DFT results

formula  space group  system  method  result  measured
fluorite-type CoSi2  -  +1% uniaxial strain parallel to [111]  DFT-r2SCAN  electronic density of states near the Fermi level (within about 0.2 eV) 0.334 states/eV per atom; mean magnitude of the group velocity on the Fermi surface 7.719 10⁵ m/s  -
Co2NiSi6  Immm  at 8 GPa  DFT-PBEsol  electronic density of states near the Fermi level (within about 0.2 eV) 0.203 states/eV per atom  -
SrTl  Pm-3m  -  DFT-r2SCAN  electronic density of states near the Fermi level (within about 0.2 eV) 0.520 states/eV per atom; mean magnitude of the group velocity on the Fermi surface 8.770 10⁵ m/s  -
Cl3CsCu  P6_3/mmc  -  rev-vdW-DF2+U  electronic density of states near the Fermi level (within about 0.2 eV) 0.689 states/eV per atom; electron spin polarization in an energy window around EF -99.83 %; largest atomic spin magnetic moment 0.477 Bohr magnetons  Cl3CsCu (hexagonal, P6122): ordered moment 0.58 μB (for Cu, 4.2 K)
ordered Hf0.4Zr0.6N  R-3m  -  DFT-PBEsol  electronic density of states near the Fermi level (within about 0.2 eV) 0.337 states/eV per atom  -
rock-salt SiC  Fm-3m  -  LAK  electronic density of states near the Fermi level (within about 0.2 eV) 0.105 states/eV per atom  -
NbO6Pb2Zr  P4/mmm  uniaxial strain ∥ [110]: +3%, transverse dimensions constant  LAK  electronic density of states near the Fermi level (within about 0.2 eV) 0.352 states/eV per atom  -
Au5HI4  I4/mmm  at the lattice parameters of Au5HBr4  DFT (LDA)  electronic density of states near the Fermi level (within about 0.2 eV) 0.079 states/eV per atom  -
RuS4Ti  Cmmm  at 2.5 GPa  DFT-r2SCAN  electronic density of states near the Fermi level (within about 0.2 eV) 0.555 states/eV per atom  -
CuNiPdSn  Pmn2_1  -  DFT-PBE  electronic density of states near the Fermi level (within about 0.2 eV) 0.514 states/eV per atom  -
Al5NbTi2  Pmm2  biaxially strained by -3% in the (100) plane  DFT-PBEsol  electronic density of states near the Fermi level (within about 0.2 eV) 0.478 states/eV per atom  -
Co2PdPt  Cmmm  -  DFT (LDA)  electronic density of states near the Fermi level (within about 0.2 eV) 1.282 states/eV per atom; mean magnitude of the group velocity on the Fermi surface 3.050 10⁵ m/s; electron spin polarization in an energy window around EF -68.57 %; largest atomic spin magnetic moment 1.843 Bohr magnetons  -